First-principles data

orthorhombic SnTi$_2$SrO$_6$ (Amm2, #38) by HSE06 → theoretical minimum direct band gap 2.80 eV